ordered Mg0.4Cd0.4Hg0.2Te0.2Se0.8(100) surface [No. 5], t_film = 19.4 Å / r2SCAN (remark: doubtful: the cells may differ in a second way, such as a distortion that only some of them made, so their differences needn't come from the stated change) / calculated electronic band gap: 1.21 eV